Computed values

amorphous InGaZnO4 of low density (5.24 g/cm³), nearest metal to an H on metal at an O vacancy holding two H (charge 0); r2SCAN (remark: such values missed their lab check; a learned potential made the glass; most sites include a lasting rearrangement of the glass); magnitude of the ⁶⁷Zn quadrupole coupling constant C_Q, averaged over 6 sites where the metal is Zn: 24.6 MHz; smallest magnitude of C_Q = e²qQ/h for ⁶⁷Zn among 6 sites where the species is Zn: 15.3 MHz; maximum absolute nuclear quadrupole coupling constant C_Q of zinc-67 among 6 sites where that atom is zinc: 34.1 MHz; 1σ scatter of absolute ⁶⁷Zn C_Q values over 6 sites occupied by Zn: 7.8 MHz
non-crystalline In-Zn oxide of metal composition In:Zn = 1:5, nearest metal to an H on metal at an O vacancy holding one H (charge -1; with two electrons trapped on metals); HSE06 on r2SCAN geometries (remark: such values missed their lab check; a learned potential made the glass; most sites may ionize in a larger cell; some sites include a lasting rearrangement of the glass; most sites are probably less stable than at charge +1); magnitude of the ⁶⁷Zn quadrupole coupling constant C_Q, averaged over 16 sites where the metal is Zn: 18.0 MHz; smallest magnitude of C_Q = e²qQ/h for ⁶⁷Zn among 16 sites where the species is Zn: 9.3 MHz; maximum absolute nuclear quadrupole coupling constant C_Q of zinc-67 among 16 sites where that atom is zinc: 37.4 MHz; 1σ scatter of absolute ⁶⁷Zn C_Q values over 16 sites occupied by Zn: 8.7 MHz
non-crystalline In–Ga–Zn oxide with [In]:[Ga]:[Zn] = 1:3:2, metal atom (of those within 4 Å) whose 1s level changes most at an O vacancy (charge +2); HSE06 on r2SCAN geometries (remark: such values missed their lab check; a learned potential made the glass; some sites include a lasting rearrangement of the glass); magnitude of the ⁶⁷Zn quadrupole coupling constant C_Q, averaged over 13 sites where the metal is Zn: 37.5 MHz; smallest magnitude of C_Q = e²qQ/h for ⁶⁷Zn among 13 sites where the species is Zn: 8.9 MHz; maximum absolute nuclear quadrupole coupling constant C_Q of zinc-67 among 13 sites where that atom is zinc: 56.5 MHz; 1σ scatter of absolute ⁶⁷Zn C_Q values over 13 sites occupied by Zn: 16.0 MHz; site-averaged ⁶⁷Zn quadrupolar coupling magnitude abs(C_Q) over 4 sites bonded to 3 O: 52.6 MHz; site-averaged ⁶⁷Zn quadrupolar coupling magnitude abs(C_Q) over 7 sites bonded to 4 O: 29.1 MHz